Computed values

Within SevenNet-l3i5 (machine-learned potential), Ba3ScAlO6 [Cmmm] is found to have a volume of 16.2 Å³/atom. MoNi9As2 [P4/mmm] (+2.4% biaxial strain in the (110) plane) was studied in r2SCAN meta-GGA, where its volume equals 11.7 Å³/atom. Within PET-OMat-S (machine-learned potential), AuPd4 [I4/mmm] is found to have a volume of 15.8 Å³/atom. Zn2BaO3 [Immm, no. 71] was studied in SevenNet-0 (machine-learned potential), where its volume equals 13.9 Å³/atom.